DFT results

When LiF (lithium fluoride) (partner: Li(001), face: (1 1 0)) is calculated with PET-OMAD, on a structure that it relaxed and DFT didn't, the work of adhesion to Li(001) from a machine-learning potential (structure relaxed with the potential, not with DFT) is 0.89 J m-2, the MLIP wetting ratio with Li(001) (MLIP-relaxed structure, no DFT relaxation) is 1.06 and the γ_int with Li(001) (MLIP energy and relaxation, not DFT-relaxed) is 0.38 J m-2.